formula; symmetry; case; theory; remark; result
V2NbTa2C5 (vanadium niobium tantalum carbide); Immm, No. 71; +1.2% [010] uniaxial strain; PBE; -; "density of electronic states g(E) within roughly 0.2 eV on either side of the Fermi level 0.465 states/eV per atom; energy difference ΔE with respect to the unstrained lattice 2.634 meV per atom; σ (uniaxial, tension positive) 7.229 GPa"
Hf3ZrN4 (hafnium zirconium nitride); Cmmm, No. 65; -; PW91; -; density of electronic states g(E) within roughly 0.2 eV on either side of the Fermi level 0.328 states/eV per atom
B2NAs; C2/m; on the lattice of B2NP; rev-vdW-DF2; doubtful: the cells may differ in a second way, such as a distortion that only some of them made, so their differences needn't come from the stated change; density of electronic states g(E) within roughly 0.2 eV on either side of the Fermi level 0.297 states/eV per atom
HfTiVN3; P3m1; on the lattice of HfTiNbN3; LDA; -; density of electronic states g(E) within roughly 0.2 eV on either side of the Fermi level 0.511 states/eV per atom
PdNiSi2 (palladium nickel silicide); P4mm, No. 99; pressurized to 3 GPa; PBE; -; "density of electronic states g(E) within roughly 0.2 eV on either side of the Fermi level 0.276 states/eV per atom; ⟨vF⟩ 6.435 10⁵ m/s"
CdHgTe2; P-6m2; at 2 GPa; LDA; doubtful; density of electronic states g(E) within roughly 0.2 eV on either side of the Fermi level 0.270 states/eV per atom
TaVC2 (tantalum vanadium carbide); P4/mmm, No. 123; -; PBE; -; "density of electronic states g(E) within roughly 0.2 eV on either side of the Fermi level 0.510 states/eV per atom; ⟨vF⟩ 5.165 10⁵ m/s"
Ta2Si (tantalum silicide); I4/mcm, No. 140; -; PBE; -; density of electronic states g(E) within roughly 0.2 eV on either side of the Fermi level 0.548 states/eV per atom
WSiC2; P3m1, No. 156; -; PBEsol; -; density of electronic states g(E) within roughly 0.2 eV on either side of the Fermi level 0.394 states/eV per atom
Li4AgInSn2 intermetallic; R-3m, No. 166; ε = +1.5% along [11-20], all other strain components zero; LDA; -; density of electronic states g(E) within roughly 0.2 eV on either side of the Fermi level 0.334 states/eV per atom
Pb4GeSn3; P2; +1% uniaxial strain along [001]; r2SCAN; -; "density of electronic states g(E) within roughly 0.2 eV on either side of the Fermi level 0.154 states/eV per atom; energy difference ΔE with respect to the unstrained lattice 0.314 meV per atom; σ (uniaxial, tension positive) 0.330 GPa"
TaSiC2; P3m1, No. 156; -; PBE; -; "density of electronic states g(E) within roughly 0.2 eV on either side of the Fermi level 0.487 states/eV per atom; ⟨vF⟩ 3.292 10⁵ m/s"
ZrNiSi2 (zirconium nickel silicide); Pmn2_1, No. 31; -1.5% (010) biaxial strain; PBEsol; -; "density of electronic states g(E) within roughly 0.2 eV on either side of the Fermi level 0.284 states/eV per atom; energy difference ΔE with respect to the unstrained lattice 5.317 meV per atom; average in-plane normal stress (+ tensile, − compressive) -4.025 GPa"
ZrWSSe3; P3m1, No. 156; cell parameters taken from MoWSSe3; LDA; -; density of electronic states g(E) within roughly 0.2 eV on either side of the Fermi level 0.400 states/eV per atom
LuNi2Si2 (lutetium nickel silicide); I4/mmm, No. 139; -; optB88-vdW; -; density of electronic states g(E) within roughly 0.2 eV on either side of the Fermi level 0.604 states/eV per atom
orthorhombic NiGe; -; -0.75% [100] uniaxial strain; r2SCAN; -; density of electronic states g(E) within roughly 0.2 eV on either side of the Fermi level 0.304 states/eV per atom
Ni2Al5 intermetallic; I4/mmm, No. 139; +1.2% [110] uniaxial strain; LDA; -; "density of electronic states g(E) within roughly 0.2 eV on either side of the Fermi level 0.312 states/eV per atom; σ (uniaxial, tension positive) 1.737 GPa"
VMo2CrN4 (vanadium molybdenum chromium nitride); P-6m2, No. 187; -; PBE; -; density of electronic states g(E) within roughly 0.2 eV on either side of the Fermi level 0.458 states/eV per atom
Fe2SbTe; P-6m2, No. 187; +0.8% [0001] uniaxial strain; PBEsol; -; "density of electronic states g(E) within roughly 0.2 eV on either side of the Fermi level 0.805 states/eV per atom; ⟨vF⟩ 3.383 10⁵ m/s; spin polarization near EF -20.38 %; maximum local spin moment 1.229 μB; energy difference ΔE with respect to the unstrained lattice 0.698 meV per atom; σ (uniaxial, tension positive) 1.511 GPa"
CoGe (cobalt germanide); P6_3/mmc, No. 194; -; LDA; -; "density of electronic states g(E) within roughly 0.2 eV on either side of the Fermi level 0.529 states/eV per atom; ⟨vF⟩ 5.213 10⁵ m/s; relative energy E_rel (reference: C2/m structure) 59.49 meV per atom"
Ru2CSi; P2_1, No. 4; -; PBE; -; density of electronic states g(E) within roughly 0.2 eV on either side of the Fermi level 0.330 states/eV per atom
YZrS2 (yttrium zirconium sulfide); R-3m, No. 166; pressurized to 12 GPa; LDA; -; "density of electronic states g(E) within roughly 0.2 eV on either side of the Fermi level 0.422 states/eV per atom; ⟨vF⟩ 8.097 10⁵ m/s"
PbB2VO6; R-3, No. 148; -; PBEsol; -; "density of electronic states g(E) within roughly 0.2 eV on either side of the Fermi level 0.469 states/eV per atom; spin polarization near EF 100 %; maximum local spin moment 0.814 μB"
Zr5C2N3; R-3m, No. 166; -; PBE; -; density of electronic states g(E) within roughly 0.2 eV on either side of the Fermi level 0.249 states/eV per atom
Cd3Zn5 intermetallic; Pmm2, No. 25; pressurized to 6 GPa; AM05; -; density of electronic states g(E) within roughly 0.2 eV on either side of the Fermi level 0.241 states/eV per atom
CsCl-type SiRu; -; -; revTPSS; -; density of electronic states g(E) within roughly 0.2 eV on either side of the Fermi level 0.141 states/eV per atom
rutile-type RuO2; -; -; LDA; -; density of electronic states g(E) within roughly 0.2 eV on either side of the Fermi level 0.571 states/eV per atom
NbTaTe4; P-6m2; -; MS2; -; density of electronic states g(E) within roughly 0.2 eV on either side of the Fermi level 0.951 states/eV per atom
MnNi2Ge2 (manganese nickel germanide); Cmcm, No. 63; -2% (100) biaxial strain; PBE; doubtful; "density of electronic states g(E) within roughly 0.2 eV on either side of the Fermi level 1.561 states/eV per atom; energy difference ΔE with respect to the unstrained lattice 5.877 meV per atom; average in-plane normal stress (+ tensile, − compressive) -3.551 GPa"
InCoO3 (indium cobalt oxide); Pm-3m, No. 221; -; PBEsol; -; "density of electronic states g(E) within roughly 0.2 eV on either side of the Fermi level 0.737 states/eV per atom; spin polarization near EF -71.48 %; maximum local spin moment 1.285 μB"
AuPb4 intermetallic; Ccce, No. 68; -; r2SCAN; -; density of electronic states g(E) within roughly 0.2 eV on either side of the Fermi level 0.476 states/eV per atom
Li2Fe2PAs; P4mm; -0.75% uniaxial strain along [001]; LDA; -; density of electronic states g(E) within roughly 0.2 eV on either side of the Fermi level 0.561 states/eV per atom